OH-terminated α-cristobalite SiO₂(101) with 4.9 single Si-OH groups per nm², band of the bend of OH bonded to Si (mixed with the bend of OH bonded to Ge; the higher in wavenumber of 2 such; one mode per cell) at the reacting site before the step Ge-O-H* + HfCl4 → Ge-O-HfCl3* + HCl (earlier: GeCl4 binds at O-H and loses Cl as HCl, then H2O replaces the grafted group's Cl with OH, releasing HCl (three times)), simulation cell of 1.6 nm² by GGA-PBEsol (remark: such values missed their lab check in r2SCAN+rVV10) => harmonic wavenumber 1061 cm-1
CdTe, phosphorus–silver complex (PTe–AgCd), charge +2, Cs symmetry, local vibrational mode: the 2nd highest of 4 by r2SCAN meta-GGA (remark: the structure may be metastable in r2SCAN) => harmonic wavenumber 265 cm-1, harmonic wavenumber (64-site cell, one k-point) 268 cm-1
otherwise clean Si0.25Ge0.75(001)-2×1, loss peak (mostly the Si-H stretch of SiH bonded to two Ge and Si) in the infrared difference spectrum (after less before, reacting groups only, field normal to the surface, 20 cm-1 line width) of the step H* + H* → H2(g) (at the two atoms of one dimer (Si-H and Si-H)), 2.5 nm² cell by r²SCAN+rVV10 (remark: the product may have lower forms) => harmonic wavenumber 2167 cm-1
hydroxylated monoclinic HfO2(-111), with 2.3 terminal OH and 2.3 bridging OH per nm², band of the Hf-O stretch of O bonded to Hf and Mo (mixed with the antisymmetric Hf-O stretch of O bonded to three Hf and Mo; Mo-O stretch of O bonded to three Hf and Mo; one mode per cell) at the reacting site before the step O-H* + O-MoO2Cl* → (O)2MoO2* + HCl (earlier: MoO2Cl2 binds at O-H and loses Cl as HCl), 1.3 nm² cell by rev-vdW-DF2 (remark: such values missed their lab check in r2SCAN+rVV10; other bonds also changed, which the equation doesn't show) => harmonic wavenumber 490 cm-1
otherwise H-covered Si(110), band of the rock of GeH3 bonded to Ge (2 modes per cell) at the reacting site after the step Ge2H6(g) → GeH3* + GeH3* (at two bonded surface atoms (bare Si and bare Ge)), 1.3 nm² cell by GGA-PBEsol (remark: the product may have lower forms) => harmonic wavenumber (intensity-weighted mean) 439 cm-1
4H-SiC (P6₃mc), sulfur–oxygen complex (SC–OC), 4H polytype, charge 0, C1 symmetry, local vibrational mode: the only one, an asymmetric Si-O-Si stretch by HSE06 at r²SCAN's lattice (remark: the structure may be metastable in r2SCAN) => harmonic wavenumber 1036 cm-1
hydroxylated hexagonal La₂O₃(0001) with 10.0 × 10¹⁴ OH per cm², band of the O-H stretch of weakly hydrogen-bonded OH bonded to Hf and two La (one mode per cell) at the reacting site before the step O-H* + O-HfCl3* → (O)2HfCl2* + HCl (earlier: HfCl4 binds at O-H and loses Cl as HCl), simulation cell of 1.2 nm² by GGA-PBEsol (remark: such values missed their lab check in r2SCAN+rVV10; one of several forms of this termination) => harmonic wavenumber 3541 cm-1
cubic Y2O3 (Ia-3), Al on Y's site next to interstitial O, charge -2, C1 symmetry, local vibrational mode: the highest of 5, shared by the defect's O and Al by RPBE at r²SCAN's lattice (remark: its lab check passed, but had no case like this) => harmonic wavenumber 755 cm-1
2H-MoS₂ (P6₃/mmc), nitrogen–fluorine complex (NS–FS), 2H polytype, at the measured lattice, charge 0, C3v symmetry, local vibrational mode: the highest of 3 by RPBE => harmonic wavenumber 585 cm-1
GaN, nitrogen–scandium complex (Nᵢ–Sc_Ga), charge +1, Cs symmetry, local vibrational mode: the 2nd highest of 2, in a phonon gap by HSE06 at r²SCAN's lattice (remark: its lab check passed, but had no case like this) => harmonic wavenumber 384 cm-1
Ge (001) (2×1 phase, H-capped elsewhere), band of the twist of BH2 bonded to two Ge (mixed with the wag of H bonded to B and Ge; one mode per cell) at the reacting site after the step B2H6(g) → BH3* + BH3(g) (at the two atoms of one dimer (bare Ge and bare Ge)), simulation cell of 2.6 nm² by r²SCAN+rVV10 (remark: the product may have lower forms) => harmonic wavenumber 936 cm-1, harmonic wavenumber with D in place of H 673 cm-1
AlAs, oxygen incorporated on the arsenic sublattice (OAs), charge +1, C3v symmetry, local vibrational mode: the 4th highest of 5, in a phonon gap by r2SCAN meta-GGA (remark: its lab check passed, but had no case like this; the structure may be metastable in r2SCAN) => harmonic wavenumber 269 cm-1, harmonic wavenumber (¹⁸O in place of ¹⁶O at the defect's O) 260 cm-1